{"formula": "4H-SiC", "case": "sulfur dopant on a carbon site neighboring interstitial fluorine (S_C–F_i), 4H polytype, charge 0, spin 1/2, on the hexagonal site of C, about Cs symmetry, nucleus: Si with 3 C at 1.84 to 1.85 Å and 1 S at 2.16 Å, with the most spin", "xc": "r2SCAN on HSE06 geometries", "remark": "probably depends on the cell's size; the isotropic part lacks core polarization", "isotropic ²⁹Si hyperfine parameter A_iso [MHz]": -49.5, "²⁹Si dipolar hyperfine coupling T (A∥ = a_iso + 2T) [MHz]": -22.0}